The band of the bend of OH bonded to Hf (one mode per cell) at the reacting site before the step Hf-O-H* + SiMe3(NMe2) → Hf-O-SiMe3* + HNMe2 (earlier: HfCl4 binds at O-H and loses Cl as HCl, then H2O replaces the grafted group's Cl with OH, releasing HCl (three times)) on α-cristobalite SiO2(101) with 4.9 single silanols per nm² (1.6 nm² cell) was studied in PBEsol (remark: not checked against measurements; less sure, as it couples to atoms that were held; rough, from few k-points), where its infrared intensity (per cell, summed over both in-plane directions) equals 130 km/mol.